Simulation summary

Within DD-RSH-CAM, a substitutional ruthenium impurity at the silicon site in 4H-SiC (site 2b, first coordination shell 4 × C, average site–C distance 1.89 Å) is found to have a distance from the Ru atom to its nearest neighbour, C (charge +2) of 1.93 Å, a displacement of the Ru atom from the lattice site (charge +2) of 0.01 Å, a distance from the Ru atom to its nearest neighbour, C (charge +1) of 1.94 Å, a displacement of the Ru atom from the lattice site (charge +1) of 0.02 Å, a distance from the Ru atom to its nearest neighbour, C (charge 0) of 1.97 Å and a displacement of the Ru atom from the lattice site (charge 0) of 0.01 Å.
Within RPBE//r2SCAN+rVV10, the reaction H* + H* → H2(g) (recombinative desorption) at the two atoms of one dimer (Ge-H and Ge-H) on otherwise clean Si$_{0.5}$Ge$_{0.5}$(001)-(2×1) coherently strained to Si (−2.0% strain) (2.36 nm² slab cell) (remark: not checked against measurements; one random arrangement of the alloy; other bonds change too; the surface rearranged as it relaxed) is found to have a reaction energy (to the separated products) of 0.66 eV, a reaction energy (to the adsorbed products, before desorption) of 0.69 eV and a desorption energy of the gaseous product of -0.03 eV.
A defect pair of a substitutional boron impurity at the silicon site and a substitutional boron impurity at the silicon site in α-quartz SiO$_2$ (P3$_2$21) (charge -1, C1 symmetry, local vibrational mode: the highest of 3, in a phonon gap) was studied in PBEsol at r2SCAN's lattice (remark: its lab check passed, but had no case like this), where its harmonic wavenumber equals 895 cm-1.
Within DFT-PBEsol, a substitutional tantalum impurity at the boron site in B1 N1 (F-43m) (neutral defect with 2 unpaired electrons) (remark: rough, as a distortion around the defect is nearly unstable; the force constants are rough) is found to have an on-site force constant of Ta (in any direction) of 29.6 eV/Å².
Within PBE0-D3(BJ)//ωB97X-D3(BJ), e + ZrCl$_4$(AsH$_3$) → Cl + ZrCl$_3$(AsH$_3$)+ + 2e (dissociative ionization, gas phase) (remark: not checked against measurements) is found to have a thermochemical threshold energy at 0 K of 11.13 eV.
Within r2SCAN+rVV10, the reaction O-InMe(dmp)* + H2O → O-In(OH)(dmp)* + CH4 (co-reactant's ligand exchange; following O-H* + InMe2(dmp) → O-InMe(dmp)* + CH4; the grafted In is bonded to two O of the surface; dmp = 3-dimethylaminopropyl) on OH-terminated amorphous InGaZnO$_4$ (6.9 OH nm⁻²) (periodic cell with a 1.16 nm² cross section) (remark: one patch of a glass that a learned potential made) is found to have a zero-point correction to the activation barrier (from the adsorbed state) of -0.18 eV, a zero-point correction to the transition-state energy (relative to the separated reactants) of -0.05 eV, a zero-point correction to the adsorption energy before reaction of 0.13 eV and a zero-point correction to the reaction energy (from the separated reactants to the separated products) of 0.04 eV.
Within LDA on r2SCAN+rVV10 geometries, an isolated ZnO(10-10) slab of 6 cation planes built from the P6_3mc wurtzite phase (1:1 replacement of oxygen by NH, 2 per side in a 34 Å² (2×1) cell) (remark: not checked against measurements; unsure, as the film's gap is nearly or fully closed in r2SCAN+rVV10) is found to have a surface energy (mean of both faces, relative to the crystal and free NH3 and H2O at 0 K) of 1.45 J/m2, an energy relative to the bulk wurtzite (P63mc) phase and free NH3 and H2O at 0 K of 253.1 meV per cation and an energy change from the bare film (per O replaced by NH, taking up NH3 and giving off H2O, negative if favorable) of 0.330 eV.
Within HSE06-D3(BJ)//r2SCAN+rVV10, the reaction Hf* + 4 Cl* + 4 HBr(g) → Hf vacancy + HfBr4(g) + 4 HCl(g) at a top Hf atom (originally bonded to 4 O and 3 Cl) on Cl-terminated (-111) surface of monoclinic HfO$_2$ with 9.2 Cl atoms per nm² (lateral cell area of 1.31 nm²) (remark: r2SCAN+rVV10 missed its lab check on which materials etch; includes the strain of a crowded layer; may include a rearrangement of the surface) is found to have an overall reaction energy per atom removed of 1.79 eV.
An O atom (bonded to 2 In and 1 Ga at 1.82 to 2.15 Å) in a-In-Ga-O (cation ratio In:Ga = 3:1) (quenched sample no. 1, free of defects) was studied in LAK on r2SCAN geometries (remark: such values missed their lab check; a learned potential made the glass; the sign means little, as η is near 1), where its quadrupole coupling C_Q of ¹⁷O equals -4.04 MHz.
Within rev-vdW-DF2//r2SCAN+rVV10, the reaction 1/2 H2(g) → H(surface) on initially bare diamond(100), with symmetric dimers (2×1), after adsorbing 11.9 H per nm² (1.01 nm² cell) (remark: r2SCAN+rVV10 missed its lab check on metals; r2SCAN+rVV10's magnetism here may be an artefact) is found to have a mean reaction energy (from zero up to this coverage) of -1.90 eV and a mean reaction energy (from 7.9 per nm² up to this coverage) of -1.83 eV.
NH$_3$ on the methylcyclopentadienyl-modified Ir(111) slab (initial MeCp surface density 1.2 per nm²) (simulation cell of 1.61 nm² in the surface plane) was studied in rev-vdW-DF2, where its shortest bond from adsorbate N to surface Ir equals 2.15 Å and its longest N-H bond length within the adsorbate equals 1.03 Å.
Within r2SCAN ΔSCF on r2SCAN+rVV10 geometries, a C atom (bonded to 3 H and C; C-C 1.52 Å) of gaseous (2,4-dimethylpentadienyl)(ethylcyclopentadienyl)ruthenium (Ru(EtCp)(dmpd)) (isolated, in vacuum) (remark: its lab check passed, but lacked some of these elements) is found to have a core-level C 1s binding energy (from the vacuum level, calibrated to one measured line) of 290.23 eV, a core-level C 1s binding-energy shift (relative to C bonded to 4 H in gaseous CH4) of -0.61 eV, an initial-state part of the C 1s shift (relative to C bonded to 4 H in gaseous CH4) of 0.20 eV and a final-state (screening) part of the C 1s shift (relative to C bonded to 4 H in gaseous CH4) of -0.81 eV.
The reaction MoF6 → MoF5* + F* on bare cubic TaN(100), distorted (1.54 nm² cell, gas at 10 Pa) was studied in transition-state theory on optB88-vdW//r2SCAN+rVV10 (remark: r2SCAN+rVV10 missed its lab check on sticking probabilities; a lower path may exist; a structure isn't fully relaxed; its electronic state is in doubt; the ideal slab's distortion is peculiar to this cell), where its Arrhenius activation energy of the reaction from the adsorbed state (250 °C) equals 0.11 eV, its log10 of the rate constant of the reaction from the adsorbed state in s⁻¹ (250 °C) equals 12.0, its log10 of the reverse rate constant in s⁻¹ (250 °C) equals -10.7 and its log10 of the reaction probability per collision (250 °C) equals 0.0.
Within transition-state theory on HSE06-D3(BJ) on r2SCAN+rVV10 geometries, a lone Cl atom on a substrate-free pristine SiO$_2$ bilayer with a hexagonal lattice (remark: not checked against measurements; the atom probably desorbs more easily than it passes; rough, by a factor of ten or more; no tunnelling) is found to have a log10 of the rate of crossing the barrier through the sheet in s⁻¹ (from where it lands, 25 °C) of -2.0 and a log10 of the rate of crossing the barrier through the sheet in s⁻¹ (from where it lands, 400 °C) of 5.3.
Within r2SCAN+rVV10//rev-vdW-DF2, NH$_2$N* dissociation to NH$_2$* + N* at the (0001) surface of ruthenium (remark: the same calculation in rev-vdW-DF2 missed its lab check) is found to have an activation barrier from the adsorbed reactant of 0.57 eV.
Within DFT (r2SCAN), interstitially incorporated Al in amorphous Y$_2$Si$_2$O$_7$ (q = +3, ensemble mean over amorphous models, lowest-energy site in each) (remark: this method missed its lab check; a learned potential made the glass) is found to have a distance from Al to its nearest atom of 1.80 Å.